Computed values

With ωB97M-V//ωB97X-D3(BJ), we obtain for gaseous Ru(N(CH3)2)Cl3 a singlet–triplet gap (ET − ES) of 31.5 kJ mol⁻¹.
Calculations on a w-AlN(0001) capacitor (Cu(001) electrodes, shorted, V = 0) (8 cation planes thick, fcc Cu strained to fit the film, abrupt single-domain model) with PBEsol on r²SCAN+rVV10 geometries (remark: not checked against measurements; the electrode is strained by up to 6.4%) yield a through-thickness electric field in the film (positive along P, negative against it) of -4.7 MV/cm.
With HSE06-D3(BJ)//r²SCAN+rVV10, we obtain for the etch step (*O)3Si(OH) + H2O(g) → (*O)2Si(OH)2 + *OH (H2O breaking the Si-O back bond, with a neighbouring group of the surface as the proton's relay) on amorphous SiO2 surface with 1.4 free OH/nm² (at the Si that starts bonded to O at 1.62, O at 1.64, O at 1.64 and O at 1.66 Å, whose 1.64 Å bond breaks, 1.45 nm² cell) (remark: one patch of a glass that a learned potential made; one site of one small amorphous model; the surface is metastable, as it has a lower form) a calculated E_gap (thin slab, incl. surface states, before reaction) of 6.90 eV, an E_HOMO − E_vac of the slab before reaction of -8.95 eV and a lowest unoccupied level of the slab relative to the vacuum level before reaction of -2.05 eV.
With PBEsol on r²SCAN+rVV10 geometries, we obtain for a substrate-free film of 3 cation layers cut parallel to (10-10) from a wurtzite-type AlN crystal (P63mc) (bare) (remark: not checked against measurements; it may have no barrier to the lower form; only metastable) a surface energy (mean of both faces) of 2.33 J/m^2, an energy difference ΔE relative to the bulk P63mc wurtzite polymorph of 748.1 meV per cation and a magnitude of the vacuum potential step across the slab of 0.01 eV.
With DFT-HSE06, we obtain for H interstitial near the amorphous Al2O3/amorphous InGaZnO4 interface (0.5 Å into the amorphous InGaZnO4 from interface 1, bonded to 1 O at charge +1, bonded to 1 Ga + 1 Zn at charge -1) (remark: one site in one model; one charge is only metastable; this method missed its lab check; includes rebonding) an E − EV of amorphous InGaZnO4 for the vertical 0 → +1 transition of 0.05 eV, a lattice relaxation energy following the vertical 0 → +1 transition of 6.06 eV and a ΔQ (+1/0) of 4.5 amu^½ Å.
Calculations on the reaction Ru(EtCp)(dmpd) → Ru(dmpd)* + EtCp* (Ru(EtCp)(dmpd) = (2,4-dimethylpentadienyl)(ethylcyclopentadienyl)ruthenium) on clean (110) facet of Mo (1.12 nm² cell) with RPBE//r²SCAN+rVV10 (remark: r2SCAN+rVV10 missed its lab check on barriers; a higher saddle may lie on the way) yield an apparent barrier (transition state vs. separated reactants) of 0.86 eV and a maximum barrier from a local minimum on the reaction path of 1.69 eV.
With DFT-PBEsol, we obtain for Hf0.5Zr0.5O2 in the polar orthorhombic phase (space group Pca2_1, No. 29) with uncompensated V_O on 3.12% of O sites (stress-free, one quasi-random Hf16Zr16O62 cell, uniform polarization reversal with the polar and spacer layers swapping roles) (remark: the same calculation in r2SCAN+rVV10 missed its lab check; real films switch at far lower fields) an intrinsic coercive field from max. dE/dP along the path, forward switching of 15.0 MV/cm and a homogeneous-switching coercive field from the path's steepest slope, backward of 11.3 MV/cm.
With ωB97M-V//ωB97X-D3(BJ), we obtain for the gas-phase dissociation GeEt4⁺ → GeEt3 + C2H5⁺ (remark: not checked against measurements) an E_diss at 0 K of 2.94 eV.